First-principles data

- 180° DW parallel to (10-10) in R3c LiTaO3, the X wall, at -1% biaxial strain across the polar axis: DFT (r2SCAN) domain-wall width, defined as 2ξ of the fitted tanh profile 2.1 Å
- (100) boundary between ferroelectric domains with polarizations 180° apart in tetragonal BaTiO3, at -3% biaxial strain across the polar axis: r2SCAN+rVV10 (remark: this method missed its lab check) domain-wall width, defined as 2ξ of the fitted tanh profile 2.2 Å
- (110) boundary between ferroelectric domains with polarizations 180° apart in tetragonal KNbO3, at -1% biaxial strain across the polar axis: DFT (r2SCAN) (remark: the same calculation in r2SCAN+rVV10 missed its lab check) domain-wall width, defined as 2ξ of the fitted tanh profile 3.0 Å
- the 180° domain wall on (10-10) in R3c LiNbO3, the X wall: DFT-PBEsol domain-wall width, defined as 2ξ of the fitted tanh profile 2.1 Å